Crystal, Space group, Theory, Remark, Result
Br2Cl3In3Na2, #8, PET-MAD-S 1.6 (machine-learned potential), -, maximum zone-centre phonon frequency ω_max of the modelled cell 199.0 cm-1; ΔH_mix relative to Na2In3Br5 (C2/m) and Na2In3Cl5 (C2/m) 3.261 meV/atom
MgTe, #216, DFT (r2SCAN), -, maximum zone-centre phonon frequency ω_max of the modelled cell 284.6 cm-1
ordered Zn0.75Cd0.25Te, #215, DFT (PBEsol), -, maximum zone-centre phonon frequency ω_max of the modelled cell 176.6 cm-1; ΔH_mix relative to CdTe (F-43m) and ZnTe (F-43m) 9.804 meV/atom
AlN, P42/mnm, DFT-LDA, -, maximum zone-centre phonon frequency ω_max of the modelled cell 822.8 cm-1
Sb2N4Se3S, Cm, rVV10, doubtful: the cell may not be fully relaxed, maximum zone-centre phonon frequency ω_max of the modelled cell 2305 cm-1
FeSn2, #123, PET-OMat-S (machine-learned potential), -, maximum zone-centre phonon frequency ω_max of the modelled cell 184.4 cm-1
MgHfIrIn, F-43m, hybrid DFT (HSE06), -, maximum zone-centre phonon frequency ω_max of the modelled cell 307.0 cm-1
Be4SO3, Amm2, hybrid DFT (HSE06), -, maximum zone-centre phonon frequency ω_max of the modelled cell 921.0 cm-1; ΔH_mix relative to BeO (P42/mnm) and BeS (P42/mnm) 260.8 meV/atom
CsRb5Au2Br4, C2/m, DFT (r2SCAN), -, maximum zone-centre phonon frequency ω_max of the modelled cell 90.44 cm-1; ΔH_mix relative to Rb3AuBr2 (Immm) and Cs3AuBr2 (Immm) 2.492 meV/atom
hexagonal OZr, -, MACE-MPA-0 (machine-learned potential), -, maximum zone-centre phonon frequency ω_max of the modelled cell 525.3 cm-1
Cu2S2SiTe, #44, MACE-MPA-0 (machine-learned potential), -, maximum zone-centre phonon frequency ω_max of the modelled cell 451.0 cm-1
CCr2GeLaSi, #99, hybrid DFT (HSE06), "doubtful: the cells may be in different spin or electronic states, so their differences needn't come from the stated change", maximum zone-centre phonon frequency ω_max of the modelled cell 562.7 cm-1